Calculated properties

At the DFT-r2SCAN level, ThCr2Si2-type BaNi2As2 shows an average volume per atom of 20.2 A^3/atom.